Calculated properties

* amorphous InGaZnO_x (In/Ga/Zn molar ratio 5/1/6), Ga atom (neighbours O at 1.85, 1.86 and 1.91 Å; H at 1.58 Å; nearest metal In at 2.99 Å; 1.58 Å from the defect) at an O vacancy holding two H (charge +1; as one H on metal and a hydroxyl; the missing O was bonded to 2 In and 1 Ga; nearest metals Ga at 1.9 Å, In at 2.4 Å, In at 2.5 Å, Zn at 3.2 Å and Zn at 3.7 Å): HSE06 on r²SCAN geometries (remark: not checked against measurements; a learned potential made the glass; this method's Ga and In couplings were 30 to 70% too small in two measured radicals; the isotropic part lacks core polarization; this form is never the stable one in HSE06) A_iso(⁶⁹Ga) 221 MHz, smallest-magnitude ⁶⁹Ga A-tensor principal value 211 MHz, intermediate-magnitude principal value of the ⁶⁹Ga hyperfine tensor 212 MHz, principal value of A(⁶⁹Ga) with the largest magnitude 240 MHz
* monoclinic HfO2, Na_{Hf} center, q = -3, defect density 1×10²⁰ cm⁻³, without phonon-carrier scattering, orientational average: r²SCAN + T-matrix and Boltzmann transport (remark: this method missed its lab check on dopants that give free carriers; the host's anharmonic force constants fit less well than usual) lattice thermal conductivity at 300 K with defect scattering from the mass difference only 12.2 W/m-K
* CHCHCHCH on the (110) surface of molybdenum: optB88-vdW//rev-vdW-DF2 (remark: the same calculation in rev-vdW-DF2 missed its lab check) formation energy with CH4(g) and H2(g) as reference states 2.37 eV
* C40 NbSi2 in P6222: r2SCAN meta-GGA (remark: not checked against measurements) ballistic-limit conductance per cross-sectional area, current crossing the (0001) plane 0.348 ×10¹⁵ S/m², ballistic-limit conductance per cross-sectional area, current crossing the (10-10) plane 0.353 ×10¹⁵ S/m², ballistic-limit conductance per cross-sectional area, current crossing the (11-20) plane 0.364 ×10¹⁵ S/m², ballistic-limit conductance per cross-sectional area, current crossing the (10-11) plane 0.379 ×10¹⁵ S/m², ⟨G/A⟩ in the ballistic limit, averaged over all plane normals 0.372 ×10¹⁵ S/m²
* aqueous cleavage of the Si-O bond of Si(C3H7)(OH)2-OSiH3 (a cluster model of a low-k film or a silane's monolayer) by HF2⁻, with 3 extra explicit water molecules and 1 M etchant, via an associative route: LC-ωPBE-D3(BJ)/SMD//B3LYP-D4 (remark: this method missed its lab check; a lower path may exist) overall free-energy barrier ΔG‡ (25 °C, largest climb from the reactants or any earlier minimum) 71.4 kJ mol⁻¹, log₁₀(k_TST/s⁻¹) per bond (25 °C, [etchant] = 1 M) 0.3
* ML NbOI2 (NbOI2 structure), optimized from a polar starting geometry: HSE06 on r²SCAN+rVV10 geometries (remark: not checked against measurements) energy of the valence band top at the Gamma point measured from the vacuum level above -5.928 eV, CBM energy at the Y point referenced to the top-surface vacuum level -4.158 eV
* short-circuited TiN(111)/Al0.67Sc0.33N(0001)/TiN(111) capacitor with a wurtzite film and Ti-terminated electrodes, 6 cation layers thick, ordered alloy with minority cations in zigzag chains, rock-salt TiN strained to match the film, abrupt interfaces, single domain: r²SCAN+rVV10 (remark: not checked against measurements) lower principal misfit strain in the electrode fitted to the film (+ tensile, − compressive) -5.6 %, major principal strain imposed on the electrode to fit the film (positive in tension) -5.1 %
* gas-phase dissociation SiH3CH2SiH2Me → SiH3CH2SiH2 + CH3, parent molecule: 1,3-disilabutane: ωB97M-V//ωB97X-D3(BJ) (remark: not checked against measurements) 0 K bond dissociation energy 3.86 eV
* Ru(EtCp)2 adsorbed on bare RuAl(110), molecularly adsorbed at 1.00 per nm²: vdW-DF2 (remark: partly dissociated, with a bond stretched by over 18%; at best metastable, as a reacted form is lower in r2SCAN+rVV10) closest bonding distance of adsorbate Ru to surface Al 2.58 angstrom
* tricarbonyl(1,3-cyclohexadiene)ruthenium adsorbed on TiN(111), with a full layer of NH in the places of the next N, molecularly adsorbed at 1.08 per nm²: r²SCAN+rVV10 (remark: not checked against measurements; an idealized termination) adsorbate binding energy Eb (more negative = stronger binding) -0.67 eV
* reaction SiHBr2I(g) + e⁻ → SiHBr2⁻(g) + I(g): CCSD(T)//ωB97X-D3(BJ) (remark: not checked against measurements) Eth (thermochemical, 0 K) 0.45 eV
* [Cu(SO4)(H2O)5] dissolved in water, octahedral, doublet, ligand bound by 1 sulfuryl O; ligand, in any protonation state: sulfate: B3LYP-D4/C-PCM with 12 explicit outer waters mean bond length from Cu to the ligand's sulfuryl O 1.983 Å, mean copper–oxygen distance for inner-sphere water ligands 2.199 angstrom, number of solute–outer water hydrogen bonds with the solute as donor 8, nHB accepted from outer-shell waters 6
* atomic Cl adsorbed on Al-terminated θ-CuAl2(001) precovered with 13.7 O per nm², 1.46 nm² cell: RPBE//rev-vdW-DF2 (remark: the same calculation in rev-vdW-DF2 missed its lab check on clean surfaces; the surface itself rearranges; the layer rearranges into a lower form than its reference; the layer has a lower arrangement that the search missed; may include a further rebuilding of the surface) adsorption energy ΔE_ads (exothermic negative) -4.18 eV, ΔE_ads relative to the clean surface (positive = weaker adsorption) -0.60 eV
* zinc-blende InAs in F-43m, Te on As's site, charge +1, no free-carrier scattering, 1e20 defects/cm³: HSE06 (partly with r²SCAN force constants) + T-matrix and Boltzmann transport (remark: the same calculation in r2SCAN missed its lab check on dopants that give free carriers) lattice thermal conductivity at 300 K with defect scattering from the mass difference only 24.0 W/m-K
* pair of neutral Ti and Hg atoms in vacuum, most stable electronic state found, plus sign indicates excess positive charge on the Hg side: scalar-relativistic r²SCAN electric dipole moment μ(r = 0.3 Å) 2.01 D, electric dipole moment μ(r = 0.35 Å) 2.16 D, electric dipole moment μ(r = 0.4 Å) -0.87 D, electric dipole moment μ(r = 0.45 Å) -1.57 D, electric dipole moment μ(r = 0.5 Å) -1.69 D, electric dipole moment μ(r = 0.6 Å) -3.81 D
* Σ99 (771)[1-10] symmetric tilt grain boundary in fcc Rh: LAK + Landauer transport (remark: the same calculation in r2SCAN missed its lab check; a lower structure may exist) Sharvin-corrected specific resistance 0.362 fΩ m², mean electron reflectivity 45.9 %, ballistic Landauer conductance per unit area 1.266 ×10¹⁵ S/m²
* a-Ga-Zn-O (cation ratio Ga:Zn = 2:1), Ga atom (bonded to 4 O; 3.65 Å from the defect) at interstitial H (charge -1; as H on metal; nearest metals Ga at 1.6 Å, Zn at 1.8 Å, Ga at 2.9 Å, Ga at 3.2 Å and Zn at 3.2 Å): r2SCAN meta-GGA (remark: such values missed their lab check; a learned potential made the glass; usually not the lowest form at this charge; includes a lasting rearrangement of the glass; the sign means little, as η is near 1) ⁷¹Ga quadrupole coupling C_Q (eQV_zz/h) -15.2 MHz, asymmetry parameter η of the electric field gradient tensor 0.91
* reaction N2* → 2 N* on Ru/Si-terminated CsCl-type RuSi(110): rev-vdW-DF2 (remark: this method missed its lab check; a much lower path may exist) forward barrier Ea,fwd, referenced to the adsorbed reactant 2.58 eV, Ea,app (from the gas-phase reactant) 2.03 eV
* interstitial H near the interface of pseudomorphic Si0.5Ge0.5 on Si(001), 4.2 Å into the Si0.5Ge0.5 from interface 1, bonded to 2 Si at charge +1, bonded to 1 Si at charge -1: HSE06 hybrid DFT (remark: one site in one model; a metastable level; this method missed its lab check) (0/-1) charge transition level above the Si VBM 0.56 eV, distance of the (0/-1) trap level below EC of Si 0.57 eV
* vacant O site near the boundary between non-crystalline SiO2 and non-crystalline InGaZnO4 (model 2), z = 4.4 Å into a-SiO2 (z = 0 at interface 1), bonding neighbors: 2 Si: HSE06 hybrid DFT (remark: one site in one model; a metastable level; this method missed its lab check) (+1/0) charge transition level above the a-InGaZnO4 VBM 1.43 eV, conduction band minimum of amorphous InGaZnO4 minus the (+1/0) charge transition level 1.19 eV, (+1/0) charge transition level above the a-SiO2 VBM 2.66 eV, conduction band minimum of amorphous SiO2 minus the (+1/0) charge transition level 4.81 eV
* amorphous SiO2 with 4.1 OH/nm², reaction O-H* + HfCp(OMe)3 → O-Hf(C5H5)(OMe)2* + MeOH (HfCp(OMe)3 = (cyclopentadienyl)trimethoxohafnium), A = 1.45 nm², P = 10 Pa: transition-state theory on ωB97M-V//r²SCAN+rVV10 (remark: r2SCAN+rVV10 missed its lab check on sticking probabilities; one patch of a glass that a learned potential made; the slab has a lower form) Arrhenius activation energy at 250 °C, relative to the adsorbed state 0.28 eV, decadic logarithm of the rate coefficient in s⁻¹ for reaction out of the adsorbed state at 250 °C 9.9, log10 of the reverse rate constant in s⁻¹ at 250 °C 5.9, decadic logarithm of the reaction probability per incident molecule at 250 °C -0.1
* NiAl(110) slab with Al/Ni termination carrying adsorbed Al(N(CH3)2)Cl2: optB88-vdW//rev-vdW-DF2 (remark: the same calculation in rev-vdW-DF2 missed its lab check) adsorption energy ΔE_ads (exothermic negative) -2.26 eV, E_form (ref. Al(s), CH4(g), NH3(g), HCl(g), H2(g)) -3.10 eV
* a-In-Zn-O (cation ratio In:Zn = 1:3), O atom (bonded to 1 In and 3 Zn; 2.92 Å from the defect) at an O vacancy holding two H (charge +2; as one H on metal and a hydroxyl; the missing O was bonded to 3 In and 1 Zn; nearest metals Zn at 2.1 Å, In at 2.1 Å, In at 2.2 Å, In at 2.7 Å and Zn at 2.8 Å): r2SCAN meta-GGA (remark: such values missed their lab check; a learned potential made the glass) ¹⁷O quadrupole coupling constant (C_Q) 2.58 MHz, asymmetry parameter η of the electric field gradient tensor 0.58
* reaction Zr(N(CH3)2)4* → Zr(CH3NCH2)(N(CH3)2)3* + H* on Si-terminated ZrSi2(021) (axes c < a < b): r²SCAN+rVV10//rev-vdW-DF2 (remark: this method puts whole depositions too far uphill) reaction energy E_rxn, non-interacting separate adsorbates -0.92 eV